formula  space group  case  method  remark  result
W3CoB3  Cmcm  r2SCAN structure, axes a < b < c  LAK  -  Fermi velocity averaged over the Fermi surface 3.63 ×10⁵ m/s
RhAl  No. 221  unsupported 0.63-nm-thick nanosheet with (110) faces, made, 3 atomic layers thick, top surface covered by an ordered fluorine overlayer at 8 atoms nm⁻², T = 300 K, current ∥ [001]  PBEsol on rescaled r²SCAN geometries  not checked against measurements  Sharvin conductance per unit width 5.38 G₀/nm; ballistic Landauer conductance per cross-sectional area G/A 0.662 ×10¹⁵ S/m²; Sharvin conductance per unit area relative to the bulk value 1.37; conductivity ratio σ/σ_bulk assuming equal, constant relaxation times 1.06; G_bal/G_bal,clean along the same crystal direction 0.784
near-interface oxygen vacancy in a-SiO₂/a-InGaZnO₄, structural model 2  -  2.3 Å into the amorphous InGaZnO4 from interface 1, total charge 0, reaction: the O vacancy + H2 → 2 H on its cations  HISS + transition-state theory with a kT/h prefactor  one path at one site in one model; not checked against measurements  log10 of the ZPE-corrected forward rate constant in s⁻¹ at 125 °C 1.0; log10 of the ZPE-corrected forward rate constant in s⁻¹ at 400 °C 6.1; log10 of the reverse-reaction rate per second with zero-point vibrational energy correction, 125 °C -10.7; log10 of the reverse-reaction rate per second with zero-point vibrational energy correction, 400 °C -0.8
OH-terminated SiO₂(101) (α-cristobalite, single silanols, 4.9 OH nm⁻²)  -  etch step (*O)2SnF2 + HF(g) → (*O)SnF3···*OH (HF adding across the Sn-O back bond; once the site has reacted with 1 HF; Sn in place of the reacting Si atom; the site also has a dative bond to *OH), lateral cell size: 1.63 nm²  r²SCAN+rVV10  -  Sn-F distance at the transition state (a bond that the reaction forms) 2.16 Å; O-H distance at the transition state (a bond that the reaction forms) 1.26 Å; fluorine–hydrogen separation in the transition state for the bond that breaks 1.12 angstrom; lower limit for the imaginary reaction-coordinate frequency of the activated complex 416 cm^-1
OH-covered Cu₂O(100) (5.6 bridging OH per nm²), a model for native Cu oxide  -  reaction [C2H3O2]* + Ru(tmm)(CO)3 → [C2H3O2]Ru(tmm)(CO)2* + CO (Ru(tmm)(CO)3 = tricarbonyl(trimethylenemethane)ruthenium) at a full inhibitor layer of acetic acid (bound by AcOH + OH* → C2H3O2* + H2O; 5.6 per nm²), 1.43 nm² periodic slab model  rev-vdW-DF2//r²SCAN+rVV10  not checked against measurements  reaction energy with the products still adsorbed, referenced to the separated reactants 0.98 eV
polar orthorhombic (Pca21) HfO2 with La on 12.5% of the cation sites and W on 6.25% of the cation sites  -  stress-free, one quasi-random Hf26La4W2O64 cell  DFT-PBEsol  -  mean static relative permittivity at constant strain 27.0; static dielectric constant for E ∥ a (long axis), clamped cell 22.1; strain-clamped static dielectric constant εbb 31.6; polar-axis (c) static dielectric constant, strain-clamped 27.2
conversion of Si(OH)₃(CH₃) and HF to CH₄ and SiF(OH)₃ in an aqueous medium  -  non-ionized species at 1 mol·L⁻¹ in pure water, solvent not modeled explicitly  r²SCAN-D4/SMD//B3LYP-D4  checked against only a few measurements; the continuum hydrates HF too weakly  ΔG_rxn at 25 °C -139.9 kJ/mol
Ni(cyclo-CCHCHCHCH)(CH₂CHCH₂)* → Ni(CH₂CHCH₂)* + cyclo-CCHCHCHCH* on Ni(111)  -  -  RPBE//rev-vdW-DF2  no saddle, and the path may rise further  maximum energy along the proposed reaction path, relative to the adsorbed reactant 0.69 eV